With r2SCAN+rVV10, we obtain for the reaction Si-CH3 + HBr → Si-Br + CH4 of one molecule with one Si-CH3 bond in hydrogenated a-SiCN containing 39 atom % H (Si<sub>36</sub>N<sub>22</sub>C<sub>28</sub>H<sub>54</sub> supercell) (one site picked for a low-lying TS, d(Si–C) = 1.87 Å, attacked Si bound to 1 N + 3 C, leaving C to 3 H + 1 Si, ∠Si–C–X = 111°, 111°, 112°) (remark: not checked against measurements; the glass is a bond-switching model) an energy of the molecule beside the bond before it reacts (relative to the free gas and the empty glass) of -0.26 eV.
Calculations on the reaction Si-H + HF → Si-F + H2 of one molecule with one Si-H bond in silicon-rich amorphous SiN:H containing 13 at.% hydrogen (modeled as Si<sub>52</sub>N<sub>56</sub>H<sub>16</sub>) (at one 1.49 Å Si–H bond selected for a low product energy, attacked Si coordinated by 1 H and 3 N, leaving H by 1 Si) with PBE0-D3(BJ) on r2SCAN+rVV10 geometries (remark: not checked against measurements; the glass is a bond-switching model) yield an energy of the molecule beside the bond before it reacts (relative to the free gas and the empty glass) of -0.15 eV.
Calculations on the reaction Si-O + HF → Si-F + H-O of one molecule with one Si-O bond in methyl-terminated OSG (SiCOH) with Me/Si = 1.0 (Si<sub>22</sub>C<sub>22</sub>O<sub>33</sub>H<sub>66</sub> cell) (at a typical Si–O–Si linkage of 150°, breaking bond 1.62 Å, target Si bonded to 3 O and 1 C, leaving O to 2 Si) with r2SCAN+rVV10 (remark: not checked against measurements; the glass is a bond-switching model) yield an energy of the molecule beside the bond before it reacts (relative to the free gas and the empty glass) of -0.52 eV.
Calculations on the reaction Hf-O + H2O → Hf-OH + H-O of one molecule with one Hf-O bond in amorphous phase of HfAl<sub>2</sub>O<sub>5</sub> (at one 3.89 Å bond picked for a low transition state and for a low product, with the attacked Hf bonded to 6 O, and the leaving O to 1 Al and 2 Hf at angles of 64°, 67° and 134° to the bond) with rev-vdW-DF2 on r2SCAN+rVV10 geometries (remark: not checked against measurements; a learned potential made the glass; other bonds change too; the search is unsure in glasses with a metal; counted from a lower form of the glass) yield an energy of the molecule beside the bond before it reacts (relative to the free gas and the empty glass) of -1.04 eV.
Calculations on the reaction Si-C + H2O → Si-OH + H-C of one molecule with one Si-C bond in non-crystalline SiC hydrogenated to 42 at.% H (cell formula Si<sub>40</sub>C<sub>44</sub>H<sub>60</sub>) (one typical bond, r(Si–C) = 1.86 Å, CN(attacked Si) = 1 H + 3 C, CN(leaving C) = 4 Si, θ at C = 95°, 104°, 109° relative to the bond) with r2SCAN+rVV10 (remark: not checked against measurements; the glass is a bond-switching model) yield an energy of the molecule beside the bond before it reacts (relative to the free gas and the empty glass) of -0.29 eV.
Calculations on the reaction Si-O + H2 → Si-H + H-O of one molecule with one Si-O bond in Si<sub>28</sub>B<sub>6</sub>P<sub>4</sub>O<sub>75</sub> glass (a borophosphosilicate with Si, B and P in the atomic proportions 14:3:2) (one bond chosen as representative, 1.61 Å long, coordination 4 O at the attacked Si and 2 Si at the leaving O, angle at that O 137°) with r2SCAN+rVV10 (remark: not checked against measurements; the glass is a bond-switching model) yield an energy of the molecule beside the bond before it reacts (relative to the free gas and the empty glass) of 0.01 eV.
Calculations on the reaction Si-C + H2O → Si-OH + H-C of one molecule with one Si-C bond in Si<sub>40</sub>O<sub>40</sub>N<sub>18</sub>C<sub>10</sub>H<sub>14</sub> model of amorphous SiOCN with 11 at.% hydrogen (one site picked for a low-lying TS, d(Si–C) = 1.98 Å, attacked Si bound to 3 O + 1 C, leaving C to 2 H + 2 Si, ∠Si–C–X = 101°, 102°, 140°) with r2SCAN+rVV10 (remark: not checked against measurements; the glass is a bond-switching model) yield an energy of the molecule beside the bond before it reacts (relative to the free gas and the empty glass) of 0.10 eV.
Calculations on the reaction Si-O + NH3 → Si-NH2 + H-O of one molecule with one Si-O bond in low-k organosilicate glass (SiCOH) with a 2:3 CH3:Si ratio (Si<sub>27</sub>C<sub>18</sub>O<sub>45</sub>H<sub>54</sub> supercell) (one bond chosen as representative, 1.61 Å long, coordination 4 O at the attacked Si and 2 Si at the leaving O, angle at that O 145°) with rev-vdW-DF2 on r2SCAN+rVV10 geometries (remark: not checked against measurements; the glass is a bond-switching model) yield an energy of the molecule beside the bond before it reacts (relative to the free gas and the empty glass) of -0.31 eV.
Calculations on the reaction Si-O + NH3 → Si-NH2 + H-O of one molecule with one Si-O bond in carbon-bridged OSG (SiCOH) with bridging CH<sub>2</sub>:O = 1:3 (model Si<sub>32</sub>C<sub>16</sub>O<sub>48</sub>H<sub>32</sub>) (one bond chosen as representative, 1.62 Å long, coordination 4 O at the attacked Si and 2 Si at the leaving O, angle at that O 136°) with r2SCAN on r2SCAN+rVV10 geometries (remark: not checked against measurements; the glass is a bond-switching model) yield an energy of the molecule beside the bond before it reacts (relative to the free gas and the empty glass) of 0.06 eV.
Calculations on the reaction Zr-O + H2O → Zr-OH + H-O of one molecule with one Zr-O bond in amorphous phase of ZrSiO<sub>4</sub> (single representative site, r(Zr–O) = 2.23 Å, 7 O on the attacked Zr, 4 Zr on the leaving O, angles to the bond 97°/109°/140°) with r2SCAN on r2SCAN+rVV10 geometries (remark: not checked against measurements; a learned potential made the glass; other bonds change too; the search is unsure in glasses with a metal) yield an energy of the molecule beside the bond before it reacts (relative to the free gas and the empty glass) of -0.52 eV.
Calculations on the reaction Mg-O + H2O → Mg-OH + H-O of one molecule with one Mg-O bond in amorphous MgSiO3 (at one 1.97 Å bond picked for a low transition state and for a low product, with the attacked Mg bonded to 4 O, and the leaving O to 1 Si and 2 Mg at angles of 91° and 141° to the bond) with r2SCAN+rVV10 (remark: not checked against measurements; a learned potential made the glass; other bonds change too; the search is unsure in glasses with a metal) yield an energy of the molecule beside the bond before it reacts (relative to the free gas and the empty glass) of -1.58 eV.
With rev-vdW-DF2 on r2SCAN+rVV10 geometries, we obtain for the reaction Hf-N + NH3 → Hf-NH2 + H-N of one molecule with one Hf-N bond in amorphous phase of Hf<sub>2</sub>Si<sub>2</sub>O<sub>5</sub>N<sub>2</sub> (one bond chosen as representative, 2.33 Å long, coordination 6 O + 1 N at the attacked Hf and 1 Si + 3 Hf at the leaving N, angles to the bond at that N 90°, 101°, 114°) (remark: not checked against measurements; a learned potential made the glass; other bonds change too; the search is unsure in glasses with a metal; includes a lasting rearrangement of the glass) an energy of the molecule beside the bond before it reacts (relative to the free gas and the empty glass) of 0.60 eV.
Calculations on the reaction Y-O + H2O → Y-OH + H-O of one molecule with one Y-O bond in amorphous phase of Y<sub>2</sub>Si<sub>2</sub>O<sub>7</sub> (single representative site, r(Y–O) = 2.31 Å, 7 O on the attacked Y, 1 Si + 2 Y on the leaving O, angles to the bond 87°/127°) with rev-vdW-DF2 on r2SCAN+rVV10 geometries (remark: not checked against measurements; a learned potential made the glass; other bonds change too; the search is unsure in glasses with a metal) yield an energy of the molecule beside the bond before it reacts (relative to the free gas and the empty glass) of 0.04 eV.
Calculations on the reaction Si-O + HBr → Si-Br + H-O of one molecule with one Si-O bond in amorphous phase of SiO<sub>2</sub> (one bond chosen as representative, 1.61 Å long, coordination 4 O at the attacked Si and 2 Si at the leaving O, angle at that O 158°) with rev-vdW-DF2 on r2SCAN+rVV10 geometries (remark: not checked against measurements; a learned potential made the glass) yield an energy of the molecule beside the bond before it reacts (relative to the free gas and the empty glass) of -0.24 eV.
Calculations on the reaction Si-O + H2 → Si-H + H-O of one molecule with one Si-O bond in organosilicate glass (SiCOH) with one methyl group to three Si (modelled as Si30C10O55H30) (at one 1.61 Å bond picked as typical, with the attacked Si bonded to 4 O, and the leaving O to 2 Si at an angle of 142° to the bond) with r2SCAN+rVV10 (remark: not checked against measurements; the glass is a bond-switching model) yield an energy of the molecule beside the bond before it reacts (relative to the free gas and the empty glass) of -0.10 eV.
Calculations on the reaction Si-N + H2 → Si-H + H-N of one molecule with one Si-N bond in amorphous phase of Si<sub>2</sub>N<sub>2</sub>O (one bond chosen for a low-lying TS, d(Si–N) = 1.77 Å, ∠Si–N–Si = 120° and 132° from this bond, 4 N on the attacked Si, 3 Si on the leaving N) with r2SCAN+rVV10 (remark: not checked against measurements; a learned potential made the glass) yield an energy of the molecule beside the bond before it reacts (relative to the free gas and the empty glass) of 0.54 eV.
With r2SCAN on r2SCAN+rVV10 geometries, we obtain for the reaction P=O + HF → P(F)-OH of one molecule with one P=O bond in P-doped amorphous SiO2 (PSG) with eight Si atoms for every P atom (simulation cell Si<sub>32</sub>P<sub>4</sub>O<sub>74</sub>) (attack on P at one representative 1.45 Å double bond whose O is attached to 1 P, with P–O distances of 1.45, 1.55, 1.55 and 1.59 Å around the attacked atom) (remark: not checked against measurements; the glass is a bond-switching model) an energy of the molecule beside the bond before it reacts (relative to the free gas and the empty glass) of -0.60 eV.
Calculations on the reaction Si-O + H2O → Si-OH + H-O of one molecule with one Si-O bond in amorphous phase of HfSiO<sub>4</sub> (local environment of one typical 1.61 Å bond: 4 O around the attacked Si, 1 Si and 2 Hf around the leaving O, whose remaining bonds make 96° and 159° with that bond) with PBE0-D3(BJ) on r2SCAN+rVV10 geometries (remark: not checked against measurements; a learned potential made the glass; other bonds change too; the search is unsure in glasses with a metal) yield an energy of the molecule beside the bond before it reacts (relative to the free gas and the empty glass) of 0.21 eV.
With rev-vdW-DF2 on r2SCAN+rVV10 geometries, we obtain for the reaction Al-O + HCl → Al-Cl + H-O of one molecule with one Al-O bond in amorphous Al2O3 (at one 1.77 Å bond picked for a low transition state, with the attacked Al bonded to 4 O, and the leaving O to 3 Al at angles of 91° and 138° to the bond) (remark: not checked against measurements; a learned potential made the glass; other bonds change too; the search is unsure in glasses with a metal) an energy of the molecule beside the bond before it reacts (relative to the free gas and the empty glass) of 0.61 eV.
Calculations on the reaction Sr-O + H2O → Sr-OH + H-O of one molecule with one Sr-O bond in amorphous SrTiO3 (at one 2.65 Å bond picked as typical, with the attacked Sr bonded to 7 O, and the leaving O to 1 Ti and 3 Sr at angles of 101°, 116° and 125° to the bond) with PBE0-D3(BJ) on r2SCAN+rVV10 geometries (remark: not checked against measurements; a learned potential made the glass; other bonds change too; the search is unsure in glasses with a metal) yield an energy of the molecule beside the bond before it reacts (relative to the free gas and the empty glass) of 0.05 eV.
Calculations on the reaction Si-C + NH3 → Si-NH2 + H-C of one molecule with one Si-C bond in hydrogenated a-SiCN containing 21 atom % H (Si<sub>46</sub>N<sub>32</sub>C<sub>26</sub>H<sub>28</sub> supercell) (one bond chosen for product stability, 1.91 Å long, coordination 2 N + 2 C at the attacked Si and 1 H + 3 Si at the leaving C, angles to the bond at that C 84°, 114°, 122°) with r2SCAN+rVV10 (remark: not checked against measurements; the glass is a bond-switching model; this glass's gap and easiest reactions may be those of defects) yield an energy of the molecule beside the bond before it reacts (relative to the free gas and the empty glass) of 0.53 eV.
With r2SCAN+rVV10, we obtain for the reaction Si-F + H2 → Si-H + HF of one molecule with one Si-F bond in F-doped silicon oxide (SiOF) with 7 at.% F (amorphous Si<sub>36</sub>F<sub>8</sub>O<sub>68</sub> model) (cleavage of one 1.59 Å bond chosen for a low-lying transition state, the Si under attack having one F neighbor at 1.59 Å and three O at 1.60, 1.60 and 1.62 Å, the leaving F bonded to 1 Si) (remark: not checked against measurements; the glass is a bond-switching model) an energy of the molecule beside the bond before it reacts (relative to the free gas and the empty glass) of -0.12 eV.
Calculations on the reaction Al-O + H2O → Al-OH + H-O of one molecule with one Al-O bond in amorphous phase of Al<sub>2</sub>SiO<sub>5</sub> (one bond chosen for a low-lying TS, d(Al–O) = 1.92 Å, ∠Al–O–Al = 124° and 127° from this bond, 5 O on the attacked Al, 3 Al on the leaving O) with PBE0-D3(BJ) on r2SCAN+rVV10 geometries (remark: not checked against measurements; a learned potential made the glass; the search is unsure in glasses with a metal) yield an energy of the molecule beside the bond before it reacts (relative to the free gas and the empty glass) of -1.64 eV.
Calculations on the reaction Ta-O + NH3 → Ta-NH2 + H-O of one molecule with one Ta-O bond in amorphous phase of Ta<sub>2</sub>O<sub>5</sub> (one site chosen for a low-lying TS, d(Ta–O) = 2.04 Å, ∠Ta–O–Ta = 110°, 6 O on the attacked Ta, 2 Ta on the leaving O) with r2SCAN on r2SCAN+rVV10 geometries (remark: not checked against measurements; a learned potential made the glass; other bonds change too; the search is unsure in glasses with a metal) yield an energy of the molecule beside the bond before it reacts (relative to the free gas and the empty glass) of -0.18 eV.